Simulation summary

Calculations on a neutral missing Ge atom (next to 2 Co and 2 Ru) in La2Co3RuGe4 in P-4m2 (30-atom cell) with optPBE-vdW yield an average DOS within approximately ±0.4 eV of the Fermi level of 0.768 states/eV per atom, a spin polarization near the Fermi level of 7.21 % and a largest local magnetic moment (spin contribution) of 0.524 μ_B.